Calculated properties

DD-RSH-CAM run on Dy2O3 (space group Ia-3), Rh on Dy's site, on the 8a site with 6 O neighbours at a mean 2.28 Å (remark: less sure for a partly filled d or f shell; the carriers may be the host's own; a charge may not be stable; the host's gap may be too wide) finished: (+2/+4) defect level above the top of the valence band = 0.80 eV, (+2/+4) defect level below the bottom of the conduction band = 5.92 eV
r2SCAN run on monoclinic gallium(III) oxide, interstitial lithium atom neighboring iron at the gallium position, lowest-energy configuration for each charge state (remark: the pair may not be bound; not checked against measurements) finished: (+1/+2) defect level above the top of the valence band = 0.17 eV, pressure derivative of the (+2/+1) level position above the valence-band maximum = 15 meV/GPa, pressure derivative of the (+2/+1) level depth below the conduction-band minimum = 30 meV/GPa
DD-r²SCAN run on o-hafnia (space group Pca2_1), vacancy on the oxygen sublattice neighboring scandium at the hafnium position, lowest-energy configuration for each charge state (remark: not checked against measurements) finished: (0/+1) defect level above the top of the valence band = 4.45 eV, pressure derivative of the (+1/0) level position above the valence-band maximum = -6 meV/GPa, pressure derivative of the (+1/0) level depth below the conduction-band minimum = 17 meV/GPa
HISS run on w-aluminum nitride, molybdenum at the aluminum position, N↑ − N↓ equivalent to 2 μB at q = +1 and 1 μB at q = 0 (remark: the spin is unsure; this method missed its lab check) finished: (0/+1) defect level above the top of the valence band = 4.18 eV, (0/+1) defect level below the bottom of the conduction band = 2.44 eV
r2SCAN run on HfZrO4 (space group Pc), vacancy of O next to interstitial H, on the O site with 2 Hf + 1 Zr neighbours at a mean 2.11 Å, net spin 1 μB at charge +2 and 0 μB at charge +1, in a metastable form at charge +1 (remark: one charge is never the lowest (negative U); the pair isn't bound at some charges; this method missed its lab check) finished: (+1/+2) defect level above the top of the valence band = 3.32 eV, (+1/+2) defect level below the bottom of the conduction band = 1.15 eV
HSE06 run on wurtzite ZnO (space group P63mc), Pt on Zn's site, in its lowest form at each charge (remark: the spin is unsure; not checked against measurements) finished: (0/+1) defect level above the top of the valence band = 1.82 eV, pressure derivative of the (+1/0) level position above the valence-band maximum = -2 meV/GPa, pressure derivative of the (+1/0) level depth below the conduction-band minimum = 18 meV/GPa
HSE06 run on Al7BN8 (space group Cm), niobium at the aluminum position, chemically ordered alloy, 4b site, 4 N neighbors, mean bond length 1.90 Å (remark: less sure for a partly filled d or f shell; the carriers may be the host's own; a charge may not be stable; the host's gap may be too narrow) finished: (-2/-1) defect level above the top of the valence band = 4.55 eV, (-2/-1) defect level below the bottom of the conduction band = 0.50 eV
r²SCAN with HSE06 band edges run on rhombohedral yttrium oxyfluoride, cobalt at the yttrium position (remark: less sure for a partly filled d or f shell; the carriers may be the host's own; a charge may not be stable; the host's gap may be too narrow; this method missed its lab check) finished: (-3/-2) defect level above the top of the valence band = 6.18 eV, (-3/-2) defect level below the bottom of the conduction band = 0.46 eV
HSE06 run on zinc-blende GaAs (space group F-43m), Os on Ga's site, in its lowest form at each charge (remark: the spin is unsure) finished: (-1/0) defect level above the top of the valence band = 1.21 eV, pressure derivative of the (0/-1) level position above the valence-band maximum = 8 meV/GPa, pressure derivative of the (0/-1) level depth below the conduction-band minimum = 109 meV/GPa
HSE06 run on S on Se's site beside a vacancy of Se in the same plane in free-standing monolayer 2H-WSe2 (remark: such values missed their lab check) finished: (-1/0) defect level above the top of the valence band = 1.69 eV, (-1/0) defect level below the bottom of the conduction band = 0.39 eV, defect level ε(0/-1) with respect to the vacuum level = -3.78 eV
DD-r²SCAN run on bixbyite In2O3 (space group Ia-3), Mo on In's site next to N on O's site, in its lowest form at each charge (remark: its two charges lie on unlike sites or axes; not checked against measurements) finished: (+1/+2) defect level above the top of the valence band = 2.55 eV, pressure derivative of the (+2/+1) level position above the valence-band maximum = -12 meV/GPa, pressure derivative of the (+2/+1) level depth below the conduction-band minimum = 47 meV/GPa
DD-r²SCAN run on β-Si3N4 (space group P63/m), C on N's site next to interstitial H, on the N site with 3 Si neighbours at a mean 1.73 Å, net spin 0 μB at charge +2 and 1 μB at charge +1, in a metastable form at charge +1 (remark: one charge is never the lowest (negative U); the pair isn't bound at some charges) finished: (+1/+2) defect level above the top of the valence band = 0.69 eV, (+1/+2) defect level below the bottom of the conduction band = 6.26 eV
DD-RSH-CAM run on zircon-type ZrSiO4, interstitial titanium atom (remark: a lower state may be missing; less sure for a partly filled d or f shell; this method missed its lab check) finished: (0/+1) defect level above the top of the valence band = 6.45 eV, (0/+1) defect level below the bottom of the conduction band = 1.54 eV
HSE06 run on hexagonal boron nitride, nitrogen antisite on the boron site, N↑ − N↓ equivalent to 0 μB at q = 0 and 1 μB at q = -1 (remark: the same atoms are lower as another defect) finished: (-1/0) defect level above the top of the valence band = 5.22 eV, (-1/0) defect level below the bottom of the conduction band = 0.33 eV
DD-r²SCAN run on m-zirconium dioxide, vacancy on the oxygen sublattice neighboring niobium at the zirconium position, lowest-energy configuration for each charge state (remark: its two charges lie on unlike sites or axes; not checked against measurements) finished: (0/+1) defect level above the top of the valence band = 4.30 eV, pressure derivative of the (+1/0) level position above the valence-band maximum = 19 meV/GPa, pressure derivative of the (+1/0) level depth below the conduction-band minimum = -17 meV/GPa
DD-r²SCAN run on hexagonal gallium nitride, phosphorus at the nitrogen position neighboring magnesium at the gallium position, lowest-energy configuration for each charge state (remark: the pair may not be bound; not checked against measurements) finished: (-1/0) defect level above the top of the valence band = 1.32 eV, pressure derivative of the (0/-1) level position above the valence-band maximum = 3 meV/GPa, pressure derivative of the (0/-1) level depth below the conduction-band minimum = 34 meV/GPa
HSE06 run on ScAl7N8 (space group Cm), interstitial Pd, an ordered alloy (remark: a lower state may be missing; less sure for a partly filled d or f shell; a charge may not be stable; the host's gap may be too narrow; this method missed its lab check) finished: (+2/+3) defect level above the top of the valence band = 0.47 eV, (+2/+3) defect level below the bottom of the conduction band = 4.87 eV
G0W0 from r²SCAN + r²SCAN relaxation energies run on YAl3N4 (space group Cm), Li on Al's site, an ordered alloy, on the 2a site with 4 N neighbours at a mean 1.95 Å (remark: the host's gap may be too narrow; not converged with the cell's size; not checked against measurements) finished: (-2/0) defect level above the top of the valence band = 1.77 eV
DD-RSH-CAM + a hydrogenic model with r²SCAN's band mass run on rhombohedral bismuth(III) selenide, barium at the bismuth position (remark: spin-orbit coupling matters here, and is left out; this method missed its lab check) finished: (-1/0) defect level above the top of the valence band = 0.00 eV, (-1/0) defect level below the bottom of the conduction band = 0.75 eV
r2SCAN run on 4H-silicon carbide, aluminum at the silicon position neighboring aluminum at the silicon position, hexagonal–hexagonal Si site pair, spin magnetic moment per defect of 1 μB at charge -1 and 0 μB at charge -2 (remark: the pair isn't bound at some charges; this method missed its lab check) finished: (-2/-1) defect level above the top of the valence band = 0.60 eV, (-2/-1) defect level below the bottom of the conduction band = 2.01 eV
r²SCAN with HSE06 band edges run on zinc-blende AlAs (space group F-43m), Re on Al's site (remark: spin-orbit coupling matters here, and is left out; less sure for a partly filled d or f shell) finished: (+1/+2) defect level above the top of the valence band = 0.36 eV, (+1/+2) defect level below the bottom of the conduction band = 1.73 eV, (0/+1) defect level above the top of the valence band = 0.84 eV, (0/+1) defect level below the bottom of the conduction band = 1.25 eV
HISS run on α-quartz silica (space group P3_221), vacancy on the oxygen sublattice neighboring magnesium at the silicon position, total magnetic moment 0 μB for q = 0 and 1 μB for q = -1, metastable configuration at q = -1 (remark: this method missed its lab check) finished: (-1/0) defect level above the top of the valence band = 6.25 eV, (-1/0) defect level below the bottom of the conduction band = 2.72 eV
r2SCAN run on amorphous GeS2 with one added Rh atom, averaged over the lowest-energy site in each cell (remark: not checked against measurements; a learned potential made the glass; the guest binds to a flaw of the glass in some cells; an electronic state is unsure; charge or spin leaves the guest in some cells; inside a band) finished: (+2/+3) defect level above the top of the valence band = -0.60 eV, (+1/+2) defect level above the top of the valence band = -0.51 eV
DD-PBE0 on r²SCAN geometries run on amorphous Sc2O3 with one added Ir atom, averaged over the lowest-energy site in each cell (remark: not checked against measurements; a learned potential made the glass) finished: (+2/+3) defect level above the top of the valence band = 2.72 eV, (+1/+2) defect level above the top of the valence band = 2.84 eV, (-1/+1) defect level above the top of the valence band = 3.87 eV